DFT results

## CsAcSSe (R3m), (11-20) slab, film thickness 4.5 Å
sX-LDA results
calculated band gap: 2.71 eV

## Zr4CuGa (P4/mcc), (101) surface, 4.1 Å film
r2SCAN results
calculated band gap: 0.00 eV